Computed values

cubic In2O3, Hf_In defect, In site with C2 symmetry, charge state +1 by r²SCAN => Hf displacement from the ideal lattice site 0.01 Å
cubic InP (F-43m), Hf_In defect, net charge +1 e by r²SCAN => Hf displacement from the ideal lattice site 0.01 Å